Calculations on a surface Al atom (bonded to 3 O, and to Cl of the adsorbate; 0.4 Å above the adsorbate-free surface's top heavy atom; Al-O 1.72 to 1.75 Å, Al-adsorbate Cl 2.28 Å; one of 3 alike) beside the adsorbed product of the step SiCl3* → SiCl2* + Cl* (earlier: Si2Cl6 dissociates at its bond to SiCl3; SiCl3 = trichlorosilyl) on clean α-Al2O3(0001) slab (coverage 0.73 per nm²) with r2SCAN ΔSCF on r2SCAN+rVV10 geometries (remark: its lab check passed, but had no case like this; its calibration, in a metal, may not carry over; the product may have lower forms) yield a binding energy Eb of the aluminum 2p3/2 level with respect to the vacuum level of the surface without adsorbates (calibrated to one measured line) of 78.45 eV. With r2SCAN+rVV10 with HSE06 band edges, we obtain for Na_Hf in 1T-HfS2 (remark: a charge may not be stable; a further charge may be stable) a most positive stable charge of 1 e. With hybrid DFT (HSE06), we obtain for O-site N in amorphous Ga-Zn mixed oxide ([Ga]:[Zn] = 5:1) (at an O site originally bonded to Ga at 1.84 Å, Ga at 1.86 Å, Ga at 2.01 Å, Fermi level at the conduction band minimum, against ½N2 and ½O2) (remark: a learned potential made the glass; not checked against measurements, and a related check on crystals missed; one site in one model; may include the glass's own relaxation; includes a lasting rearrangement of the glass) an energy of formation for charge state +1 of 6.53 eV. Calculations on an N atom (bonded to 1 H at 1.03 Å, 2 Si at 1.90 to 1.91 Å and 1 Ga at 2.12 Å; 4.0 Å from the defect's centre; 1.4 Å into the amorphous Si3N4 from the interface at the metal face (0001) of Al0.25Ga0.75N) at a Ga dangling bond (backed by three N) (charge +1; 1.1 Å into the Al0.25Ga0.75N from the interface at the metal face (0001) of Al0.25Ga0.75N) in a stack of Si3N4 on the polar faces of Al0.25Ga0.75N with HSE06 ΔSCF (remark: atoms' shifts narrowly missed their lab check; one small model of the interface) yield a N 1s binding energy shift with respect to the same atom without the defect of 0.48 eV. Calculations on the wet-etch step in which H3PO4 in water breaks the Si-O bond of the SiO2 cluster model SiF3-OSi(OH)3 (4 further explicit waters, etchant at 1 mol/L, associative path) with ωB97M-V/SMD//B3LYP-D4 (remark: this method missed its lab check) yield an Eel(INT3, adduct) − Eel(separated reactants) of -65.2 kJ mol⁻¹, an electronic energy ΔE of transition state 4 (H transfer) with respect to the free reactants of -46.1 kJ mol⁻¹, an electronic energy of INT4 (adduct) relative to the separated reactants of -44.5 kJ mol⁻¹ and an electronic energy of the product complex relative to the isolated reactants of -59.7 kJ mol⁻¹. Calculations on N on O's site next to Sn on Ga's site in InGaZnO4 [P2/m] (with its cations ordered, on the O site with 2 Ga + 2 Zn neighbours at a mean 2.03 Å, net spin 1 μB at charge +1 and 0 μB at charge 0, in a metastable form at charge 0) with HISS + one-dimensional multiphonon theory with HSE06 coupling (remark: other routes probably dominate; depends on where the coupling is taken; such values missed their lab check badly, and real capture can be far faster) yield a σn (direct multiphonon, 300 K, q = +1) of 6.7e-16 cm². Calculations on Nb_Al in ordered In0.25Al0.75P [No. 215] (an ordered alloy, with the pure elements as reservoirs) with r2SCAN with HSE06 band edges (remark: not checked against measurements) yield a formation energy with the Fermi level at midgap of 1.93 eV and an equilibrium charge state for a mid-gap Fermi level of 0.00 e. With r2SCAN+rVV10, we obtain for the reaction GeH4(g) → GeH3* + H* (dissociative adsorption; GeH3 goes to the Al atom and H to the As atom) at two bonded surface atoms (bare Al and bare As) on pristine AlAs(110) (1.36 nm² cell) a change in the supercell dipole moment along the outward surface normal from the pre-reaction surface to the TS of -0.01 e Å and a change in the cell's outward dipole with the products adsorbed, from the surface before the step of -0.12 e Å. With PBEsol on HSE06 geometries, we obtain for C_O–Ti_Hf in ordered Hf0.5Zr0.5O2 [No. 7] (polar orthorhombic phase, Hf and Zr in alternate (001) planes, charge +1, spin 1/2, on the O site with 2 Hf and 1 Zr at a mean 2.11 Å, about C1 symmetry, nucleus: O with 1 C at 1.38 Å, 1 Ti at 1.98 Å and 1 Zr at 2.27 Å, 1.38 Å from the atom with the most spin) (remark: this charge is never the stable one) a ¹⁷O isotropic hyperfine coupling constant of -6.59 MHz, an axial component of the ¹⁷O hyperfine tensor, (A∥ − A_iso)/2 of -25.9 MHz, a CQ(¹⁷O) of -5.31 MHz and a Voronoi spin population of the atom of 0.160 electrons. With rev-vdW-DF2, we obtain for solid Sc(C5HMe4)3 (C5HMe4 has SMILES Cc1c(C)c(C)[cH-]c1C) (molecular crystal, space group R-3, 2 formula units per primitive cell, hypothetical packing copied from the Lu analogue) (remark: this method missed its lab check on differences between like compounds; this functional's sublimation energies depend on the pseudopotentials) an electronic energy change on sublimation (no vibrational terms) of 151.8 kJ mol⁻¹, a molar sublimation enthalpy Δ_subH_m(298 K) of 146.5 kJ mol⁻¹, an E(unrelaxed isolated molecule) − E(crystal per molecule) of 156.6 kJ mol⁻¹ and a molecular relaxation energy (gas-phase minimum minus isolated molecule at its crystal geometry) of -4.9 kJ mol⁻¹. Calculations on Ta_Sb in BiSbTe3 [No. 10] (an ordered alloy) with r2SCAN+rVV10 yield a Q_Bader(Ta), q = +2 of 1.53 e, a Q_Bader(Ta), q = +1 of 1.42 e and a Q_Bader(Ta), q = 0 of 1.30 e. Calculations on CdTe:Br (F-43m, N_Br = 2.3×10²⁰ cm⁻³, 1.56% of Te sites) (periodic array of neutral dopants, at the undoped r2SCAN+rVV10 lattice, no spin-orbit coupling) with DFT (r2SCAN) (remark: not checked against measurements) yield a Fermi level relative to the conduction band minimum in the rigid-band model of the undoped host with the same number of electrons of 0.777 eV and a rigid-band density of states at the Fermi level of the undoped host at the same electron concentration of 7.1e+20 per eV per cm³. Calculations on the gas-phase dissociative ionization e⁻ + Fe(CO)4(N2) → Fe(CO)4⁺ + N2 + 2 e⁻ with r2SCAN-D4//ωB97X-D3(BJ) (remark: the double hybrid and the other functionals disagree; a ground state's spin is unsure) yield a thermochemical onset at 0 K of 8.46 eV. With HSE06+rVV10 on r2SCAN+rVV10 geometries, we obtain for single Re atom on free-standing monolayer 1H-MoSe2 with a V_MoSe3 vacancy complex (one Mo and three neighbouring Se, cut from the upper face) (remark: the same calculation in r2SCAN+rVV10 missed its lab check) an E_ads at the most favorable site, referenced to the isolated atom, positive for binding of 7.16 eV and a relative energy of the deepest site (zero: adatom on pristine sheet) of -6.14 eV. Calculations on the complex formed by vanadium substituting for Si and a vacancy on the C sublattice in 4H-SiC [No. 186] (4H polytype, charge -2, spin 1/2, on the hexagonal site of C and the quasi-cubic site of Si, about Cs symmetry, nucleus: Si with 4 C at 1.84 to 1.92 Å, 3.26 Å from the atom with the most spin, mean of 2 alike) with DD-PBE0 on HSE06 geometries (remark: the isotropic part lacks core polarization) yield a ²⁹Si isotropic hyperfine coupling constant of -20.5 MHz and a b(²⁹Si) (A∥ = a + 2b) of -0.81 MHz. With transition-state theory on rev-vdW-DF2 on r2SCAN+rVV10 geometries, we obtain for one H2O molecule in CaMgSi2O6 with an amorphous structure (remark: not checked against measurements; a learned potential made the glass; for the intact gas, which may also react with the glass; uncertain by an order of magnitude or more; a real film may be far more permeable; in some cells the gas reacts beyond the saddle, or a lower path may be missing, or one of the path's saddles is unconfirmed, so the barrier may be too low) a median log10 gas permeability over 5 cells (mol·m⁻¹·s⁻¹·Pa⁻¹, dilute limit, 200 °C) of -22.8, a median log10 gas permeability over 5 cells (mol·m⁻¹·s⁻¹·Pa⁻¹, dilute limit, 400 °C) of -20.9 and a median log10 gas permeability over 5 cells (mol·m⁻¹·s⁻¹·Pa⁻¹, dilute limit, 900 °C) of -18.8.